Calculated properties

Formula  System  Method  Remark  Log10 of the rate constant of the reaction from the adsorbed state in s⁻¹ (250 °C)
methylated amorphous SiO2 (a model of SiOCH), with 2.8 Si-CH3 and 1.4 OH per nm², carrying the product of O-H* + RuCp2 → O-Ru(C5H5)* + CpH  reaction Ru(C5H5)* + H2 → RuH(C5H5)* + H* (with that H on an atom that held the fragment), lateral cell area 1.45 nm², under 10 Pa of gas  transition-state theory on optB88-vdW//r2SCAN+rVV10  not checked against measurements; one patch of a glass that a learned potential made; the slab may have a lower form  4.3